Compound & Symmetry & Functional & ΔE$_f$^RPA [eV per atom] \\
\hline
hexagonal YPt$_2$Al & P6$_3$/mmc, #194 & the RPA on formation and cohesion (on PBEsol's orbitals) & -1.21 \\